{"formula": "SiCl₂I/PtSi(011), Si-terminated, axes b < a < c", "xc": "rev-vdW-DF2", "shortest Si-Si bond length at the adsorbate/surface interface [Å]": 2.35, "internal Cl-Si bond length of the adsorbate [Å]": 2.06, "internal Si-I bond length of the adsorbate [Å]": 2.49}
{"formula": "adsorbed CNH₂ on Rh(111) with preadsorbed C at 4.0 atoms/nm²", "case": "surface cell area 1.01 nm²", "xc": "optB88-vdW//rev-vdW-DF2", "remark": "the same calculation in rev-vdW-DF2 missed its lab check on clean surfaces", "ΔE_form with CH₄, NH₃ and H₂ gases as the energy reference [eV]": 0.84, "E_ads − E_ads(clean surface), positive if weaker [eV]": 0.20}
{"formula": "In-Ga-Zn oxide (amorphous, 10:1:1 metal atomic ratio)", "case": "O atom (bonded to 3 In and 1 Ga; 2.89 Å from the defect) at interstitial H (charge -1; as a hydroxyl; nearest metals Ga at 2.4 Å, In at 2.8 Å, In at 3.0 Å, In at 3.1 Å and In at 3.1 Å)", "xc": "DFT-r2SCAN", "remark": "such values missed their lab check; a learned potential made the glass; metals trap two of the electrons, and in HSE06 such forms are almost never as stable as charge +1; includes a lasting rearrangement of the glass", "¹⁷O QCC (C_Q) [MHz]": -2.74, "quadrupolar asymmetry parameter η_Q": 0.45}
{"formula": "freestanding (111)-oriented HfO₂ thin film 3 cation layers thick, cut from the ferroelectric orthorhombic Pca2_1 phase", "case": "polar axis ∥ c, adsorbate-free", "xc": "r²SCAN+rVV10", "remark": "this method missed its lab check", "relaxation of the metal-layer spacing d_1,2 compared with the bulk crystal (first layer on the positive side of the polarization) [%]": -0.1, "relaxation of the metal-layer spacing d_2,3 compared with the bulk crystal (first layer on the positive side of the polarization) [%]": 0.1}
{"formula": "amorphous In2O3", "xc": "DFT-r2SCAN", "remark": "a learned potential made the glass; sensitive to soft modes", "ionic part of the static dielectric constant": 11.8}
{"formula": "In-Ga-Zn oxide (amorphous, 1:3:6 metal atomic ratio)", "case": "O atom (bonded to 2 Ga and 2 Zn; 3.80 Å from the defect) at interstitial H (charge -1; as H on metal; nearest metals Ga at 1.7 Å, Zn at 1.8 Å, Ga at 2.2 Å, Ga at 2.6 Å and In at 3.5 Å)", "xc": "LAK on r²SCAN geometries", "remark": "such values missed their lab check; a learned potential made the glass; usually not the lowest form at this charge", "¹⁷O QCC (C_Q) [MHz]": 3.53}
{"formula": "the gas-phase dissociative electron attachment e⁻ + NbOF3 → NbF3 + O⁻", "xc": "B2GP-PLYP-D3(BJ)//ωB97X-D3(BJ)", "remark": "not checked against measurements; a ground state's spin is unsure", "thermochemical threshold E_th(0 K) [eV]": 6.55}
{"formula": "rutile SnO2", "sg": "P42/mnm", "case": "Ni on Sn's site, neutral, 1e20 defects/cm³, averaged over directions", "xc": "PBEsol (partly with r²SCAN force constants) + T-matrix and Boltzmann transport", "remark": "the same calculation in r2SCAN missed its lab check", "lattice thermal conductivity at 300 K with a boundary scattering length of 20 nm [W/mK]": 9.38, "lattice thermal conductivity at 300 K with a boundary scattering length of 100 nm [W/mK]": 16.6, "lattice thermal conductivity at 300 K with a boundary scattering length of 1000 nm [W/mK]": 25.3}
{"formula": "S replacing Al at the Σ9 (221) symmetric tilt boundary about [11̄0] in CsCl-type NiAl", "case": "substitutional at an Al site 2.5 Å from the GB plane, one solute per 0.74 nm²", "xc": "DFT-r2SCAN", "remark": "not checked against measurements", "bulk-to-segregation-site energy difference for the solute, substitutional in bulk NiAl as reference (negative = exothermic segregation) [eV]": -0.93}
{"formula": "gas-phase bond fission of HO₂ yielding OH + O", "case": "parent molecule: hydroperoxyl radical", "xc": "B2GP-PLYP-D3(BJ)//ωB97X-D3(BJ)", "remark": "not checked against measurements", "bond dissociation energy at 0 K [eV]": 2.63}
{"formula": "gaseous InH2(NMe3)", "case": "name: dihydrido(trimethylamine)indium", "xc": "ωB97X-D3(BJ)", "zero-point vibrational energy [eV]": 3.665}
{"formula": "Al₂O₃ (amorphous, 7.2 surface F per nm²)", "case": "Si atom (bonded to N and 3 C) of intact adsorbed SiMe3(NMe2), 0.90 nm⁻² coverage", "xc": "r²SCAN ΔSCF on r²SCAN+rVV10 geometries", "remark": "its lab check passed, but had no case like this; one small patch, and a learned potential made the glass; the surface is metastable, as it has a lower form; a bond of the surface opens", "Si 2p3/2 XPS peak position on a binding-energy scale zeroed at the adsorbate-free surface's vacuum level and calibrated with one measured line [eV]": 107.34}
{"formula": "P21/c monoclinic phase of ZrO₂ with Sc dopants at 6.25% of cation sites and charge-neutralizing O vacancies at 1.56% of sites", "case": "polar-phase (111) in-plane lattice, ε_∥ = 0%, this phase in its lowest-energy epitaxial orientation, single quasirandom Zr₃₀Sc₂O₆₃ supercell", "xc": "r²SCAN+rVV10", "remark": "the monoclinic phase is strongly distorted", "mass density [g/cm³]": 5.623, "effective polar optical phonon frequency [1/cm]": 272}
{"formula": "bare W(110)", "case": "intact adsorbed Hf(OMe)4, coverage 0.88 per nm²", "xc": "r²SCAN on r²SCAN+rVV10 geometries", "Φ_(surface+adsorbate) [eV]": 3.74}
{"formula": "reaction CH₃O* → CH₃* + O* on Ru/Si-terminated CsCl-type RuSi(110)", "xc": "rev-vdW-DF2", "remark": "not checked against measurements", "ΔE_rxn (species adsorbed separately) [eV]": -0.23}
{"formula": "AgO (silver(II) oxide)", "sg": "P4₂/mmc", "case": "r2SCAN-relaxed structure", "xc": "LAK", "resistivity–mean free path product for transport along a, constant-λ approximation [×10⁻¹⁶ Ω m²]": 22.3, "resistivity–mean free path product for transport along c, constant-λ approximation [×10⁻¹⁶ Ω m²]": 12.8, "constant-mean-free-path ρλ (harmonic mean over the three principal axes) [×10⁻¹⁶ Ω m²]": 17.9}